DFT results

| compound | system | functional | remark | result |
|---|---|---|---|---|
| an O vacancy with added N near the interface of amorphous ZrO2 on amorphous SiO2 | 1.2 Å into the amorphous ZrO2 from interface 1 | HISS | one site in one model; the defect moves or rebonds away from this site; a lower structure may be missing; includes a wider rearrangement of the stack; not checked against measurements | energy released on binding a free N atom, with the defect in charge state +2 both before and after 1.27 eV |
| model 2 of the a-SiO2/a-InGaZnO4 interface with a nearby O vacancy and added N | a-InGaZnO4 side of interface 2, d = 0.5 Å | DFT-HSE06 | one site in one model; the defect moves or rebonds away from this site; a lower structure may be missing; includes a wider rearrangement of the stack; an unsure charge correction; not checked against measurements | nitrogen binding energy (positive when bound, relative to the free atom) for E_F at the top of the valence band of amorphous InGaZnO4 4.17 eV |
| added N atom at a regular Ge-Ge bond near the GeO2/Ge(001) interface | distance from interface 1 into the Ge: 1.1 Å | DFT-r2SCAN | one site in one model; a nearby site is lower; a lower state of another sort isn't counted; not checked against measurements | nitrogen binding energy referenced to the free atom for a Fermi level at the germanium conduction band edge (positive when bound) 3.58 eV |
| V_O + N near the interface of a-Al2O3 on a-In3GaZn2O8 | a-In3GaZn2O8 side of interface 1, d = 2.6 Å | DFT-HSE06 | one site in one model; the defect moves or rebonds away from this site; a lower structure may be missing; includes a wider rearrangement of the stack; an unsure charge correction; not checked against measurements | nitrogen binding energy (positive when bound, relative to the free atom) for E_F at the top of the valence band of amorphous In3GaZn2O8 8.62 eV; binding energy with respect to atomic N (positive = exothermic binding) at E_F = E_V + E_g/2 of amorphous In3GaZn2O8 5.22 eV |
| an S vacancy with added N near the interface of amorphous SiO2 on monolayer MoS2 | 1.5 Å into the monolayer MoS2 from interface 1 | HSE06+D3(BJ) | one site in one model; not checked against measurements | energy released on binding a free N atom, with the defect in charge state +1 both before and after 6.00 eV; energy released on binding a free N atom, with the defect in charge state 0 both before and after 5.86 eV; energy to remove the bound N as a free atom, with E_F at the VBM of monolayer MoS2 5.95 eV; E_bind (free N atom reference, >0 = bound), E_F at midgap of single-layer MoS2 6.11 eV |
| V_O + N near the interface of a-HfO2 on a-Al2O3 | a-Al2O3 side of interface 1, d = 0.1 Å | DFT-HSE06 | one site in one model; not checked against measurements | energy released on binding a free N atom, with the defect in charge state 0 both before and after 6.48 eV |